r2SCAN+rVV10 run on polar orthorhombic (Pca21) ZrO2 with Ga on 12.5% of the cation sites and compensating vacancies on 3.12% of the O sites, (111) film at +2% biaxial strain, one quasi-random Zr28Ga4O62 cell, single domain, axis 1 the long one and 3 along the polarization as counted from fluorite (remark: not checked against measurements; the polar phase is strongly distorted) finished: stiffness tensor element c11 = 256 GPa, stiffness tensor element c22 = 349 GPa, stiffness tensor element c33 = 354 GPa, stiffness tensor element c23 = 121 GPa, stiffness tensor element c13 = 72 GPa, stiffness tensor element c12 = 99 GPa
r2SCAN+rVV10 run on Hf-doped wurtzite AlN with Hf on 6.25% of cation sites and charge-compensating vacancies on 2.08% of cation sites, stress-free, one quasi-random Al44Hf3N48 cell, single domain (remark: not checked against measurements) finished: stiffness tensor element c11 = 370 GPa, stiffness tensor element c12 = 140 GPa, stiffness tensor element c13 = 110 GPa, stiffness tensor element c33 = 327 GPa, stiffness tensor element c44 = 111 GPa